TASK run on Cd4SnGeO8 in C2/m, +1.5% biaxial strain in the (010) plane finished: calculated minimum direct band gap = 1.696 eV
B1WC run on lithium potassium sulfate (KLiSO4) in No. 216 finished: calculated minimum direct band gap = 6.598 eV
DFT-HSE06 run on InAl5As3P3 in P3m1, -3% biaxial strain in the (0001) plane, other dimensions held finished: calculated minimum direct band gap = 2.104 eV, strain-induced change in total energy = 26.25 meV per atom, ⟨σ∥⟩ (tension positive) = -6.619 GPa
DFT-HSE06 run on Mg4N2ClI in R-3m finished: calculated minimum direct band gap = 1.362 eV
DFT-r2SCAN run on Zn4Hg2Se4TeS in No. 8 finished: calculated minimum direct band gap = 0.235 eV
GLLB-SC run on ordered In0.75Al0.25As in No. 25 finished: calculated minimum direct band gap = 0.665 eV
DFT-PBEsol run on Mg3Hf2TiIr3Ga3 in No. 44, ε_biax = +3.6% in the (001) plane finished: calculated minimum direct band gap = 1.164 eV
vdW-DF3-opt1 run on KAlSbH in R3m finished: calculated minimum direct band gap = 1.935 eV